{"formula": "Ba(AsF6)F", "sg": "P-1", "case": "valence-band holes", "xc": "HSE06 with spin–orbit coupling", "S (300 K, doping 1e+18 cm⁻³) [μV/K]": 712, "S (300 K, doping 1e+19 cm⁻³) [μV/K]": 513, "S (300 K, doping 1e+20 cm⁻³) [μV/K]": 313, "S (300 K, doping 1e+21 cm⁻³) [μV/K]": 99}
{"formula": "Bi3AsS6", "sg": "P21/m", "case": "valence-band holes", "xc": "r²SCAN with spin–orbit coupling", "remark": "The undoped crystal's own electrons and holes change the coefficient by 10 μV/K or more up to 10¹⁸ per cm³ at 600 K and up to 10²⁰ at 900 K, and the second set's often at heavier doping and lower temperature too. Those values, of which some even have their sign reversed, hang on the gap, and on giving electrons and holes the same relaxation time. r2SCAN usually makes a gap too narrow. HSE06 gives these bands a gap of 0.95 eV", "S (300 K, doping 1e+18 cm⁻³) [μV/K]": 631, "S (300 K, doping 1e+19 cm⁻³) [μV/K]": 433, "S (300 K, doping 1e+20 cm⁻³) [μV/K]": 236, "S (300 K, doping 1e+21 cm⁻³) [μV/K]": 55}
{"formula": "Sr3In(BO3)3", "sg": "R-3", "case": "n-type carriers", "xc": "HSE06 with spin–orbit coupling", "S (300 K, doping 1e+18 cm⁻³) [μV/K]": -423, "S (300 K, doping 1e+19 cm⁻³) [μV/K]": -231, "S (300 K, doping 1e+20 cm⁻³) [μV/K]": -79}
{"formula": "CoGa3", "sg": "P42/mnm", "case": "valence-band holes", "xc": "r²SCAN with spin–orbit coupling", "remark": "The undoped crystal's own electrons and holes change the coefficient by 10 μV/K or more up to 10²¹ per cm³ at 300 K, up to 10²¹ at 600 K and up to 10²¹ at 900 K, and the second set's often at heavier doping and lower temperature too. Those values, of which some even have their sign reversed, hang on the overlap, and on giving electrons and holes the same relaxation time", "S (300 K, doping 1e+18 cm⁻³) [μV/K]": -6, "S (300 K, doping 1e+19 cm⁻³) [μV/K]": -6, "S (300 K, doping 1e+20 cm⁻³) [μV/K]": -6, "S (300 K, doping 1e+21 cm⁻³) [μV/K]": -8}
{"formula": "Ge2SiS6", "sg": "Ibam", "case": "valence-band holes", "xc": "r²SCAN with spin–orbit coupling", "S (300 K, doping 1e+18 cm⁻³) [μV/K]": 579, "S (300 K, doping 1e+19 cm⁻³) [μV/K]": 382, "S (300 K, doping 1e+20 cm⁻³) [μV/K]": 193, "S (300 K, doping 1e+21 cm⁻³) [μV/K]": 57}
{"formula": "Sr6BiAl(BO3)6", "sg": "R-3", "case": "n-type carriers", "xc": "HSE06 with spin–orbit coupling", "remark": "The electrons are so heavy that they may hop rather than move in bands, which the calculation assumes", "S (300 K, doping 1e+18 cm⁻³) [μV/K]": -718, "S (300 K, doping 1e+19 cm⁻³) [μV/K]": -519, "S (300 K, doping 1e+20 cm⁻³) [μV/K]": -320, "S (300 K, doping 1e+21 cm⁻³) [μV/K]": -111}
{"formula": "ZnPdPt2O6", "sg": "Cmmm", "case": "valence-band holes", "xc": "r²SCAN with spin–orbit coupling", "remark": "The undoped crystal's own electrons and holes change the coefficient by 10 μV/K or more up to 10¹⁹ per cm³ at 900 K, and the second set's often at heavier doping and lower temperature too. Those values hang on the gap, and on giving electrons and holes the same relaxation time. r2SCAN usually makes a gap too narrow. HSE06 gives these bands a gap of 2.18 eV", "S (300 K, doping 1e+18 cm⁻³) [μV/K]": 665, "S (300 K, doping 1e+19 cm⁻³) [μV/K]": 467, "S (300 K, doping 1e+20 cm⁻³) [μV/K]": 273, "S (300 K, doping 1e+21 cm⁻³) [μV/K]": 92}
{"formula": "TiS2", "sg": "R-3m", "case": "holes", "xc": "r²SCAN with spin–orbit coupling", "remark": "The undoped crystal's own electrons and holes change the coefficient by 10 μV/K or more up to 10¹⁹ per cm³ at 300 K, up to 10²⁰ at 600 K and up to 10²⁰ at 900 K, and the second set's often at heavier doping and lower temperature too. Those values hang on the gap, and on giving electrons and holes the same relaxation time. r2SCAN usually makes a gap too narrow. HSE06 gives these bands a gap of 0.61 eV", "S (300 K, doping 1e+18 cm⁻³) [μV/K]": 188, "S (300 K, doping 1e+19 cm⁻³) [μV/K]": 226, "S (300 K, doping 1e+20 cm⁻³) [μV/K]": 104, "S (300 K, doping 1e+21 cm⁻³) [μV/K]": 36}
{"formula": "In2AlAs3", "sg": "I-4m2", "case": "electrons", "xc": "HSE06 with spin–orbit coupling", "S (300 K, doping 1e+18 cm⁻³) [μV/K]": -166, "S (300 K, doping 1e+19 cm⁻³) [μV/K]": -50}
{"formula": "beta-cadmium diphosphide", "sg": "P43212", "case": "valence-band holes", "xc": "r²SCAN with spin–orbit coupling", "S (300 K, doping 1e+18 cm⁻³) [μV/K]": 610, "S (300 K, doping 1e+19 cm⁻³) [μV/K]": 413, "S (300 K, doping 1e+20 cm⁻³) [μV/K]": 227, "S (300 K, doping 1e+21 cm⁻³) [μV/K]": 76}
{"formula": "Rb2PdI2Br4", "sg": "I4/mmm", "case": "n-type carriers", "xc": "r²SCAN with spin–orbit coupling", "remark": "The undoped crystal's own electrons and holes change the coefficient by 10 μV/K or more up to 10¹⁹ per cm³ at 600 K and up to 10¹⁹ at 900 K, and the second set's often at heavier doping and lower temperature too. Those values hang on the gap, and on giving electrons and holes the same relaxation time. r2SCAN usually makes a gap too narrow. HSE06 gives these bands a gap of 0.85 eV", "S (300 K, doping 1e+18 cm⁻³) [μV/K]": -392, "S (300 K, doping 1e+19 cm⁻³) [μV/K]": -206, "S (300 K, doping 1e+20 cm⁻³) [μV/K]": -81, "S (300 K, doping 1e+21 cm⁻³) [μV/K]": -22}
{"formula": "Ba4SnF10", "sg": "I4/m", "case": "electrons", "xc": "HSE06 with spin–orbit coupling", "S (300 K, doping 1e+18 cm⁻³) [μV/K]": -609, "S (300 K, doping 1e+19 cm⁻³) [μV/K]": -411, "S (300 K, doping 1e+20 cm⁻³) [μV/K]": -223, "S (300 K, doping 1e+21 cm⁻³) [μV/K]": -80}